Simulation summary

- unsupported (111) nanosheet comprising 5 cationic layers of orthorhombic Pca21-HfO₂, [001] polar axis, 1 N per 45 Å² cell replacing O on the positive side, each paired with one H⁺ added to the negative side: r²SCAN+rVV10 (remark: not checked against measurements; sensitive to the arrangement of H; the k-mesh can miss a band edge) IP of the P+ surface 6.58 eV, ionization energy of the negative polar surface 6.21 eV, depth of the conduction band minimum below the vacuum level of the positive polar face 2.16 eV, depth of the conduction band minimum below the vacuum level of the negative polar face 1.78 eV, computed VBM–CBM gap (counting any surface states) 4.4 eV